DFT results

We ran PBE0-D3(BJ)/SMD//B3LYP-D4 on the aqueous reaction C8H24O4Si4 (SMILES C[Si]1(C)O[Si](C)(C)O[Si](C)(C)O[Si](C)(C)O1) + H2O → Si(OH)(CH3)2(OSi(CH3)2(OSi(CH3)2(OSi(OH)(CH3)2))) (purely implicit solvation in pure water, undissociated molecules at 1 M) (remark: checked against only a few measurements) and found that its Gibbs energy of reaction at 25 °C is 28.2 kJ/mol.
We ran DLPNO-CCSD(T)/CBS//B3LYP-D4 plus ωB97M-V/SMD solvation on the reaction of H<sub>2</sub>O<sub>2</sub> with SiH<sub>2</sub>(OH)(PH<sub>2</sub>) in water to give H<sub>2</sub>O and SiH<sub>2</sub>(OH)(OPH<sub>2</sub>) (purely implicit solvation in pure water, undissociated molecules at 1 M) (remark: checked against only a few measurements) and found that its Gibbs energy of reaction at 25 °C is -404.4 kJ/mol.
When the aqueous reaction H2SO4 + Si(OH)3(OSiF(OH)2) → SiF(OH)2(OS(O)2(OH)) + Si(OH)4 (purely implicit solvation in pure water, undissociated molecules at 1 M) is calculated with r2SCAN-D4/SMD//B3LYP-D4 (remark: checked against only a few measurements), the Gibbs energy of reaction at 25 °C is 27.7 kJ/mol.
We ran ωB97M-V/SMD//B3LYP-D4 on the reaction of H<sub>2</sub>O with Ga(OH)<sub>2</sub>(AsH<sub>2</sub>)(H<sub>2</sub>O) in water to give AsH<sub>3</sub> and Ga(OH)<sub>3</sub>(H<sub>2</sub>O) (purely implicit solvation in pure water, undissociated molecules at 1 M) (remark: checked against only a few measurements) and found that its Gibbs energy of reaction at 25 °C is -3.9 kJ/mol and its electronic energy of reaction is 14.1 kJ/mol.
When the reaction of H<sub>2</sub>O with Ge(OH)<sub>3</sub>(SiH<sub>3</sub>) in water to give Ge(OH)<sub>4</sub> and SiH<sub>4</sub> (purely implicit solvation in pure water, undissociated molecules at 1 M) is calculated with ωB97M-V/SMD//B3LYP-D4 (remark: checked against only a few measurements), the Gibbs energy of reaction at 25 °C is -31.9 kJ/mol and the electronic energy of reaction is -16.1 kJ/mol.
We ran ωB97M-V/SMD//B3LYP-D4 on the aqueous reaction H2O + SiCl2(OH)2 → HCl + SiCl(OH)3 (undissociated molecules at 1 mol/L in pure water, no explicit solvent) (remark: checked against only a few measurements) and found that its Gibbs energy of reaction at 25 °C is -17.5 kJ/mol and its electronic energy of reaction is -4.0 kJ/mol.
When the conversion of SiF(NH<sub>2</sub>)<sub>2</sub>(N(SiH<sub>3</sub>)<sub>2</sub>) and H<sub>2</sub>O into SiF(OH)(NH<sub>2</sub>)<sub>2</sub> and SiH<sub>3</sub>(NHSiH<sub>3</sub>) in water (purely implicit solvation in pure water, undissociated molecules at 1 M) is calculated with r2SCAN-D4/SMD//B3LYP-D4 (remark: checked against only a few measurements), the Gibbs energy of reaction at 25 °C is -42.7 kJ/mol.
We ran DLPNO-CCSD(T)/CBS//B3LYP-D4 plus ωB97M-V/SMD solvation on the reaction of H<sub>2</sub>O<sub>2</sub> with SiH(GeH<sub>3</sub>)<sub>3</sub> in water to give H<sub>2</sub>O and Si(OH)(GeH<sub>3</sub>)<sub>3</sub> (purely implicit solvation in pure water, undissociated molecules at 1 M) (remark: checked against only a few measurements) and found that its Gibbs energy of reaction at 25 °C is -407.9 kJ/mol.
We ran DLPNO-CCSD(T)/CBS//B3LYP-D4 plus ωB97M-V/SMD solvation on the conversion of Si(OH)<sub>3</sub>(OB(OH)<sub>2</sub>) and H<sub>2</sub>O<sub>2</sub> into B(OH)<sub>2</sub>(OOH) and Si(OH)<sub>4</sub> in water (purely implicit solvation in pure water, undissociated molecules at 1 M) (remark: checked against only a few measurements) and found that its Gibbs energy of reaction at 25 °C is 6.0 kJ/mol.
When the aqueous-phase reaction between HF and Ti(OH)<sub>2</sub>(OOH)(NHTi(OH)<sub>3</sub>) producing TiF(OH)<sub>2</sub>(OOH) and Ti(OH)<sub>3</sub>(NH<sub>2</sub>) (purely implicit solvation in pure water, undissociated molecules at 1 M) is calculated with ωB97M-V/C-PCM//B3LYP-D4 (remark: checked against only a few measurements), the Gibbs energy of reaction at 25 °C is -94.2 kJ/mol.
When the reaction of Si(OH)<sub>2</sub>(OSiH<sub>3</sub>)(CH<sub>2</sub>CH<sub>2</sub>CH<sub>3</sub>) with HF in water to give SiF(OH)<sub>2</sub>(CH<sub>2</sub>CH<sub>2</sub>CH<sub>3</sub>) and SiH<sub>3</sub>(OH) (purely implicit solvation in pure water, undissociated molecules at 1 M) is calculated with LC-ωPBE-D3(BJ)/SMD//B3LYP-D4 (remark: checked against only a few measurements; the continuum hydrates HF too weakly), the Gibbs energy of reaction at 25 °C is -29.3 kJ/mol.
When the aqueous reaction H2O + GeH2(GeH3)2 → GeH4 + GeH2(OH)(GeH3) (undissociated molecules at 1 mol/L in pure water, no explicit solvent) is calculated with PBE0-D3(BJ)/SMD//B3LYP-D4 (remark: checked against only a few measurements), the Gibbs energy of reaction at 25 °C is 20.3 kJ/mol.
When the reaction of H<sub>2</sub>O with SiH(SiH<sub>3</sub>)(OSiH<sub>3</sub>)<sub>2</sub> in water to give Si(OH)(SiH<sub>3</sub>)(OSiH<sub>3</sub>)<sub>2</sub> and H<sub>2</sub> (purely implicit solvation in pure water, undissociated molecules at 1 M) is calculated with r2SCAN-D4/SMD//B3LYP-D4 (remark: checked against only a few measurements), the Gibbs energy of reaction at 25 °C is -97.6 kJ/mol.
We ran DLPNO-CCSD(T)/CBS//B3LYP-D4 plus ωB97M-V/SMD solvation on the aqueous reaction HCl + SiF(NH2)2(NHSiH3) → SiH3(NH2) + SiFCl(NH2)2 (undissociated molecules at 1 mol/L in pure water, no explicit solvent) (remark: checked against only a few measurements) and found that its Gibbs energy of reaction at 25 °C is -31.5 kJ/mol.
When the reaction of HF with SiF(OH)<sub>3</sub> in water to give H<sub>2</sub>O and SiF<sub>2</sub>(OH)<sub>2</sub> (purely implicit solvation in pure water, undissociated molecules at 1 M) is calculated with r2SCAN-D4/SMD//B3LYP-D4 (remark: checked against only a few measurements; the continuum hydrates HF too weakly), the Gibbs energy of reaction at 25 °C is -31.4 kJ/mol.
When the reaction of Si(CH<sub>3</sub>)<sub>3</sub>(OSiF<sub>3</sub>) with H<sub>2</sub>O in water to give Si(OH)(CH<sub>3</sub>)<sub>3</sub> and SiF<sub>3</sub>(OH) (purely implicit solvation in pure water, undissociated molecules at 1 M) is calculated with PBE0-D3(BJ)/SMD//B3LYP-D4 (remark: checked against only a few measurements), the Gibbs energy of reaction at 25 °C is 13.1 kJ/mol.
We ran PBE0-D3(BJ)/SMD//B3LYP-D4 on the reaction of H<sub>2</sub>O with SiH(OH)(SiH<sub>3</sub>)<sub>2</sub> in water to give SiH(OH)<sub>2</sub>(SiH<sub>3</sub>) and SiH<sub>4</sub> (purely implicit solvation in pure water, undissociated molecules at 1 M) (remark: checked against only a few measurements) and found that its Gibbs energy of reaction at 25 °C is -87.0 kJ/mol.
When the reaction of HF with GeH<sub>2</sub>F(GeH<sub>3</sub>) in water to give GeHF<sub>2</sub>(GeH<sub>3</sub>) and H<sub>2</sub> (purely implicit solvation in pure water, undissociated molecules at 1 M) is calculated with r2SCAN-D4/SMD//B3LYP-D4 (remark: checked against only a few measurements; the continuum hydrates HF too weakly), the Gibbs energy of reaction at 25 °C is -50.6 kJ/mol.
We ran r2SCAN-D4/SMD//B3LYP-D4 on the reaction of CH<sub>3</sub>C(O)OOH with SiHF<sub>2</sub>(OH) in water to give CH<sub>3</sub>COOH and SiF<sub>2</sub>(OH)<sub>2</sub> (purely implicit solvation in pure water, undissociated molecules at 1 M) (remark: checked against only a few measurements) and found that its Gibbs energy of reaction at 25 °C is -436.9 kJ/mol.
When the aqueous-phase reaction between H<sub>2</sub>O and Ti(OH)<sub>3</sub>(OTiF(OH)<sub>2</sub>) producing TiF(OH)<sub>3</sub> and Ti(OH)<sub>4</sub> (purely implicit solvation in pure water, undissociated molecules at 1 M) is calculated with PBE0-D3(BJ)/SMD//B3LYP-D4 (remark: checked against only a few measurements), the Gibbs energy of reaction at 25 °C is 10.3 kJ/mol.
When the conversion of Si(CH<sub>3</sub>)(NH<sub>2</sub>)<sub>2</sub>(NHSiH<sub>3</sub>) and H<sub>3</sub>PO<sub>4</sub> to Si(CH<sub>3</sub>)(NH<sub>2</sub>)<sub>2</sub>(OP(O)(OH)<sub>2</sub>) and SiH<sub>3</sub>(NH<sub>2</sub>) in aqueous medium (purely implicit solvation in pure water, undissociated molecules at 1 M) is calculated with r2SCAN-D4/SMD//B3LYP-D4 (remark: checked against only a few measurements), the Gibbs energy of reaction at 25 °C is -81.2 kJ/mol.
When the reaction of SiHF<sub>2</sub>(SiH<sub>3</sub>) with H<sub>2</sub>O in water to give SiF<sub>2</sub>(OH)(SiH<sub>3</sub>) and H<sub>2</sub> (purely implicit solvation in pure water, undissociated molecules at 1 M) is calculated with ωB97M-V/SMD//B3LYP-D4 (remark: checked against only a few measurements), the Gibbs energy of reaction at 25 °C is -97.5 kJ/mol and the electronic energy of reaction is -83.4 kJ/mol.
When the reaction of HCl with Si(OH)<sub>3</sub>(SiH<sub>3</sub>) in water to give SiCl(OH)<sub>3</sub> and SiH<sub>4</sub> (purely implicit solvation in pure water, undissociated molecules at 1 M) is calculated with DLPNO-CCSD(T)/CBS//B3LYP-D4 plus ωB97M-V/SMD solvation (remark: checked against only a few measurements), the Gibbs energy of reaction at 25 °C is -115.4 kJ/mol.
We ran ωB97M-V/C-PCM//B3LYP-D4 on the reaction of H<sub>2</sub>O with Si(OH)<sub>2</sub>(NHSiH<sub>3</sub>)(CH<sub>2</sub>SiH<sub>3</sub>) in water to give SiH<sub>3</sub>(NH<sub>2</sub>) and Si(OH)<sub>3</sub>(CH<sub>2</sub>SiH<sub>3</sub>) (purely implicit solvation in pure water, undissociated molecules at 1 M) (remark: checked against only a few measurements) and found that its Gibbs energy of reaction at 25 °C is -41.6 kJ/mol.